Computed values

According to DFT (r2SCAN), HfCoZnAl [F-43m, No. 216] has an average QTAIM atomic volume of Hf of 13.8 Å3, an average QTAIM atomic volume of Co of 18.5 Å3, an average QTAIM atomic volume of Zn of 16.4 Å3 and an average QTAIM atomic volume of Al of 9.8 Å3.

According to r2SCAN+U+rVV10, Rb<sub>2</sub>Mn<sub>2</sub>InCl<sub>7</sub> [I4/mmm, No. 139] has a separation of the two highest valence bands in the VBM spin channel of 0.00 eV.

According to DFT (r2SCAN), Y<sub>2</sub>RhPt<sub>3</sub>Al<sub>4</sub> [P-4m2, No. 115] has a (ρλ)_max (worst transport axis) of 22.4 ×10⁻¹⁶ Ω m².

At the DFT (r2SCAN) level, BaAgIn<sub>2</sub> [Cmcm, No. 63] shows a principal EFG component V<sub>zz</sub> at the Ba site of 8.13 ×10²¹ V/m², a η<sub>Q</sub>(Ba) of 0.60, a modulus of the barium nuclear quadrupole coupling e²Qq/h of 46.4 MHz, a highest Ba NQR frequency of 24.5 MHz, a principal EFG component V<sub>zz</sub> at the Ag site of 5.17 ×10²¹ V/m² and a η<sub>Q</sub>(Ag) of 0.33.

At the DFT (r2SCAN) level, Ni4IrPd3 [I4/mmm] shows a d ln M/d ln V of 0.84 and a bulk modulus B of 205 GPa.

At the DFT (r2SCAN) level, Sr2Au6Al [Fm-3m] shows a ratio of absorption cross-section to particle volume for a small sphere suspended in water at wavelengths of 400 to 700 nm of 20 μm²/μm³ and a ratio of absorption cross-section to particle volume for a small sphere suspended in water at wavelengths of 700 to 1350 nm of 4.5 μm²/μm³.

According to DFT (r2SCAN), Ti<sub>6</sub>C<sub>2</sub>O [P4<sub>2</sub>/mnm, No. 136] has a reflectance at 450 nm of 47 %, a reflectance at 550 nm of 47 %, a reflectance at 633 nm of 47 % and a reflectance at 650 nm of 47 %.

According to DFT (r2SCAN), RhZn2Ge2 [C2/m] has an ε<sub>1</sub> at 633 nm of -2.5 and an absorptive part ε<sub>2</sub> of the complex permittivity for 633 nm light of 27.

According to r2SCAN+rVV10, KPbCuCl4 [P21/m] has a principal EFG component V<sub>zz</sub> at the Cu site of -2.67 ×10²¹ V/m², a η<sub>Q</sub>(Cu) of 0.74, a modulus of the copper nuclear quadrupole coupling e²Qq/h of 14.2 MHz and a highest Cu NQR frequency of 7.74 MHz.

According to DFT (r2SCAN), CuZn2Ga [P4/mmm] has an average Cu Bader charge of -0.14 e, an average Zn Bader charge of 0.08 e and an average Ga Bader charge of -0.02 e.

According to DFT (r2SCAN), CaIr2Al4 [Pnma] has a ratio of absorption cross-section to particle volume for a small sphere suspended in water at wavelengths of 400 to 700 nm of 21 μm²/μm³ and a ratio of absorption cross-section to particle volume for a small sphere suspended in water at wavelengths of 700 to 1350 nm of 4.1 μm²/μm³.

At the r2SCAN+U level, Pb<sub>3</sub>V<sub>4</sub>O<sub>3</sub>F<sub>19</sub> [Cc, No. 9] shows an E<sub>VBM</sub> − E<sub>VBM</sub>(opposite spin) of 1.77 eV and an opposite-spin CBM relative to the overall CBM of 0.24 eV.

At the DFT (r2SCAN) level, K7SrY2B15O30 [R32] shows a stiffness coefficient c<sub>11</sub> of 66.4 GPa, a stiffness coefficient c<sub>12</sub> of 29.9 GPa, a stiffness coefficient c<sub>13</sub> of 38.2 GPa, a stiffness coefficient c<sub>33</sub> of 76.8 GPa, a stiffness coefficient c<sub>44</sub> of 33.8 GPa and a stiffness coefficient c<sub>14</sub> of 20.0 GPa.

At the hybrid DFT (HSE06) level, Cu<sub>3</sub>MoO<sub>5</sub>(SO<sub>4</sub>) [Pnma, No. 62] shows a calculated lowest direct bandgap of 3.59 eV.

At the r2SCAN with spin–orbit coupling level, Rb<sub>2</sub>Cd<sub>2</sub>Se<sub>2</sub>S [C2/m, No. 12] shows a spin-orbit split-off energy of 0.21 eV, a spin-splitting energy ΔE (VB) of 0.00 meV, a spin-splitting parameter α of the valence band of 0.00 eV Å, a CB spin splitting of 0.00 meV and a spin-splitting strength α in the conduction band of 0.00 eV Å.

At the DFT (r2SCAN) level, Ba<sub>2</sub>Ag<sub>2</sub>Zn<sub>3</sub> [C2/m, No. 12] shows a (ρλ)_max (worst transport axis) of 36.2 ×10⁻¹⁶ Ω m².

According to r2SCAN+U, Na<sub>3</sub>FeRh<sub>2</sub>O<sub>6</sub> [C2/m, No. 12] has an effective mass of electrons of 40.00 m_e.

According to DFT (r2SCAN), YbRe<sub>3</sub>O<sub>12</sub> [P6<sub>3</sub>/m, No. 176] has an abs(m<sub>spin</sub>) on Yb (SOC) of 0.88 μB and a net μ<sub>spin</sub> (SOC) of 0.91 μB per formula unit.

According to DFT (r2SCAN), Mg6CuAu5 [Cmmm] has an imaginary part of the interband dielectric function at 0.5 eV of 47, an imaginary part of the interband dielectric function at 0.75 eV of 25, an imaginary part of the interband dielectric function at 1 eV of 21, an imaginary part of the interband dielectric function at 1.25 eV of 26, an imaginary part of the interband dielectric function at 1.5 eV of 32 and an imaginary part of the interband dielectric function at 2 eV of 13.

At the DFT (r2SCAN) level, Au<sub>2</sub>SnBi [R-3m, No. 166] shows an Au 5d partial density of states at the Fermi level per eV per Au atom of 0.097, a Sn 5s partial density of states at the Fermi level per eV per Sn atom of 0.066, a Sn 5p partial density of states at the Fermi level per eV per Sn atom of 0.53, a Bi 6s partial density of states at the Fermi level per eV per Bi atom of 0.017 and a Bi 6p partial density of states at the Fermi level per eV per Bi atom of 0.69.

At the DFT (r2SCAN) level, VMoN2 [P63/mmc] shows a V 3d partial density of states at the Fermi level per eV per V atom of 0.78, a Mo 4d partial density of states at the Fermi level per eV per Mo atom of 0.40 and a N 2p partial density of states at the Fermi level per eV per N atom of 0.10.

According to DFT (r2SCAN), Ti<sub>4</sub>Ni<sub>3</sub>Pt<sub>2</sub> [C2/m, No. 12] has an average QTAIM atomic volume of Ti of 9.9 Å3, an average QTAIM atomic volume of Ni of 14.1 Å3 and an average QTAIM atomic volume of Pt of 21.6 Å3.

According to DFT (r2SCAN), CrCoIr<sub>2</sub> [Pmm2, No. 25] has an imaginary part of the interband dielectric function at 0.5 eV of 79, an imaginary part of the interband dielectric function at 0.75 eV of 58, an imaginary part of the interband dielectric function at 1 eV of 52, an imaginary part of the interband dielectric function at 1.25 eV of 45, an imaginary part of the interband dielectric function at 1.5 eV of 45 and an imaginary part of the interband dielectric function at 2 eV of 42.

At the DFT (r2SCAN) level, CdSiAsP [I212121] shows an E<sub>form</sub> of -0.24 eV atom⁻¹.